First-principles data

## Hg2Cd4SSe5 in R3, rhombohedral, neutral Cd vacancy (site 1 of 2), supercell size: 24 atoms, reference: pure elements
HSE06 results
remark: doubtful: it includes the strain energy of another functional's geometry
formation energy E_f: 4.38 eV

## Si4C in Imm2, orthorhombic, neutral Si vacancy (site 3 of 5), 30-atom host supercell, C-rich regime
LDA results
remark: doubtful: it includes the strain energy of another functional's geometry
formation energy E_f: 1.62 eV